DFT results

- Hf2S (P63/mmc), -1.2% biaxial strain in the (10-10) plane: HSE12s+SOC strain-induced change in total energy 5.329 meV atom⁻¹, half-trace of the in-plane stress tensor (compression negative) -3.670 GPa